DFT results

## K4ZnP2 in R-3m, (11-20) surface, 5.7 Å film
PBE+D3 results
conduction band minimum below the vacuum level: 1.55 eV

## GeSiO4 in P-421m, (100) surface, 4.3 Å film
GGA-PBE results
conduction band minimum below the vacuum level: 5.26 eV